compound, symmetry, theory, formation energy [eV per atom]
tetragonal Mg2Sb, I4/mmm, PBEsol, -0.3